Calculated properties

- cobalt (P63/mmc), unsupported 0.79-nm-thick nanosheet with (0001) faces, made, slab of 4 atomic layers, ordered N adlayer (9.6 atoms/nm²) on the top surface, 300 K, transport along [1-100]: PBEsol (remark: not checked against measurements; a lower magnetic state may have been missed) ballistic conductance per width (Fermi level shifted by -0.2 eV) 11.1 G₀/nm, ballistic conductance per width (Fermi level shifted by -0.1 eV) 11.2 G₀/nm, ballistic conductance per width (Fermi level shifted by +0.1 eV) 10.9 G₀/nm, ballistic conductance per width (Fermi level shifted by +0.2 eV) 11.3 G₀/nm